DFT results

HSE06-D3(BJ)//r2SCAN+rVV10 run on amorphous HfO₂ with 6.7 OH/nm², (cyclopentadienyl)tris(dimethylamido)hafnium adsorbed on a full inhibitor layer of hexafluoroacetylacetone (enol) (bound by Hhfac + OH* → C5HO2F6* + H2O; 2.5 per nm²), less one molecule per cell,, 1.19 nm² cell (remark: not checked against measurements; one patch of a glass that a learned potential made; the reference layer relaxed to a lower form) finished: molecular adsorption energy (negative if bound) = -1.00 eV
rev-vdW-DF2//r2SCAN+rVV10 run on fluorinated β-Ga₂O₃(010) with 11.6 F/nm², reaction Ga* + F* + H(Me2amd)(g) → Ga(Me2amd)* + HF(g) (Me2amd = N,N'-dimethylacetamidinate) at a top Ga atom (originally bonded to 3 F and 2 O), 1.37 nm² cell (remark: not checked against measurements; the surface is metastable, as it has a lower form) finished: reaction energy for uptake of the ligand = -1.26 eV